CdAlPTe [R3m, No. 160] was studied in r2SCAN, where its E<sub>f</sub> equals -0.46 eV atom⁻¹.

CdPb<sub>3</sub>S<sub>3</sub>Se [R3m, No. 160] was studied in WC (remark: doubtful: it includes the strain energy of another functional's geometry), where its E<sub>f</sub> equals -0.61 eV atom⁻¹.

Within HSE06, K3SbO4 [Imm2] is found to have an E<sub>f</sub> of -1.53 eV atom⁻¹.

Hg3Zn3Se5Te [P3m1] was studied in r2SCAN, where its E<sub>f</sub> equals -0.47 eV atom⁻¹.

ordered CuAsSe<sub>0.5</sub>S<sub>0.5</sub> [Pc, No. 7] was studied in rev-vdW-DF2, where its E<sub>f</sub> equals -0.10 eV atom⁻¹.

Within optB88-vdW, RuNi<sub>7</sub>Ge<sub>4</sub> [P-3m1, No. 164] (remark: doubtful: it includes the strain energy of another functional's geometry) is found to have an E<sub>f</sub> of -0.20 eV atom⁻¹.

Within MACE-MPA-0+D3(BJ) (machine-learned potential), BiCl<sub>5</sub> [P6<sub>3</sub>/mmc, No. 194] is found to have an E<sub>f</sub> of -0.73 eV atom⁻¹.

ScB<sub>6</sub>As<sub>7</sub> [R3, No. 146] was studied in HSE06, where its E<sub>f</sub> equals -0.03 eV atom⁻¹.

Cs<sub>2</sub>PbCl<sub>4</sub> [C2/m, No. 12] was studied in WC, where its E<sub>f</sub> equals -1.87 eV atom⁻¹.

NbCoCu<sub>4</sub> [F-43m, No. 216] was studied in BLYP, where its E<sub>f</sub> equals 0.11 eV atom⁻¹.

Within HSE06, SrFeCr<sub>2</sub>O<sub>8</sub> [P-3m1, No. 164] (remark: doubtful: it includes the strain energy of another functional's geometry) is found to have an E<sub>f</sub> of -1.83 eV atom⁻¹.

Ag<sub>4</sub>SeF<sub>2</sub> [I4/mmm, No. 139] was studied in SevenNet-l3i5+D3(BJ) (machine-learned potential), where its E<sub>f</sub> equals -0.41 eV atom⁻¹.

Within PBEsol, AuSi<sub>4</sub>As<sub>2</sub> [C2/m, No. 12] is found to have an E<sub>f</sub> of 0.10 eV atom⁻¹.

CdBiAsO<sub>5</sub> [P-1, No. 2] was studied in HSE06, where its E<sub>f</sub> equals -1.34 eV atom⁻¹.

Within r2SCAN, Sc3CoIn2 [P4/mmm] (remark: doubtful: it includes the strain energy of another functional's geometry) is found to have an E<sub>f</sub> of -0.50 eV atom⁻¹.

TiAuGa [P-6m2] was studied in OFR2, where its E<sub>f</sub> equals -0.45 eV atom⁻¹.